According to r2SCAN+rVV10, a two-dimensional (2D) nanosheet of Hf2S10Sn2Zr (Cm) (2-layer) has an ionization potential of 6.89 eV.
At the DFT (LDA) level, a sheet of SnSe5 (C2/m) (2 layers) shows an ionization potential of 5.98 eV.
According to DFT-HSE06, a sheet of MnPt2Se6 (C2/m) (2 layers) has an ionization potential of 5.55 eV.
At the HSEsol level, the CrMgO3(0001) surface (R-3) (9.1 Å thick film) shows an ionization potential of 8.22 eV.
At the HISS+SOC level, the (100) surface of Ba2MgAsSb (Cmc21) (4.7 Å film) shows an ionization potential of 2.79 eV.
At the HISS level, a (100)-oriented film of barium thioaluminate (thickness t ≈ 8 Å (ordered-cell indices), Te substitution at the outermost S sites) shows an ionization potential of 6.67 eV.
According to MS-PBEl, the alpha-magnesium sesquicarbide(001) surface (5.6 Å thick film) has an ionization potential of 3.30 eV.
At the r2SCAN+D3(BJ)-ATM level, the (11-20) surface of ZnGa4As4S (R3m) (6.0 Å film) shows an ionization potential of 5.35 eV.
At the DFT-PBEsol level, the (11-20) surface of Ba4N2HBr (R-3m) (6.0 Å film) shows an ionization potential of 2.42 eV.
According to HSEsol, the silver indium selenide(010) surface (Pna2_1) (12.8 Å thick film) has an ionization potential of 6.16 eV.
According to SCAN, the (11-20) surface of Rb4KH5 (R-3m) (8.3 Å film) has an ionization potential of 3.43 eV.
At the mTASK level, the AuSbSnTe3(010) surface (P2_1/m) (4.3 Å thick film) shows an ionization potential of 4.77 eV.
According to DFT (LDA), a (110) film of Ba2AuP (about 8 Å thick (on the ordered crystal's own axes), with As for the outermost P) has an ionization potential of 3.27 eV.
At the DFT (LDA) level, the ClHfS2Tl(100) surface (P2_1/m) (16.0 Å thick film) shows an ionization potential of 5.90 eV.
At the DFT-r2SCAN level, the strontium pyroniobate(110) surface (C2/m) (5.6 Å thick film) shows an ionization potential of 6.72 eV.
At the HISS level, the (010) surface of Ca5ZnO6 (C2/m) (5.0 Å film) shows an ionization potential of 3.97 eV.